First-principles data

Compound & Symmetry & Case & Method & Remark & Smallest-magnitude principal value of the ²⁹Si hyperfine tensor [MHz] & Middle principal silicon-29 HFC value by magnitude [MHz] & Largest-magnitude principal value of the ²⁹Si hyperfine tensor [MHz] \\
\hline
4H-SiC & No. 186 & chlorine dopant on a carbon site complexed with a scandium dopant on a silicon site, 4H polytype, charge -1, spin 1/2, on the hexagonal site of C and the quasi-cubic site of Si, about C1 symmetry, nucleus: Si with 3 C at 1.83 to 1.84 Å, 1 Cl at 2.38 Å and 3 Si at 2.63 to 2.64 Å, with the most spin & DFT-HSE06 & the isotropic part lacks core polarization & -56.7 & -56.8 & -190 \\
Si & - & substitutional platinum complexed with lithium at an interstitial site, charge -1, spin 1, about Cs symmetry, nucleus: Si with 4 Si at 2.35 to 2.37 Å, 3.72 Å from the atom with the most spin, mean of 2 alike & DFT-HSE06 & the ground state is unsure; sensitive to the k-mesh; rough, as it's sensitive to the k-mesh; the isotropic part lacks core polarization & -15.1 & -16.0 & -20.8 \\
monoclinic HfO$_{2}$ & - & niobium dopant on a hafnium site complexed with a silicon dopant on a hafnium site, charge 0, spin 1/2, about C1 symmetry, nucleus: Si with 4 O at 1.64 to 1.72 Å, part of the defect, 3.81 Å from the atom with the most spin & DFT-HSE06 & the isotropic part lacks core polarization & -0.54 & -0.55 & -1.46 \\
monoclinic ZrO$_{2}$ & No. 14 & silicon dopant on a zirconium site complexed with a titanium dopant on a zirconium site, charge +1, spin 1/2, about C1 symmetry, nucleus: Si with 4 O at 1.64 to 1.68 Å, part of the defect, 2.83 Å from the atom with the most spin & DFT-HSE06 & a lower, rearranged state exists; the isotropic part lacks core polarization & 18.3 & 19.1 & 20.8 \\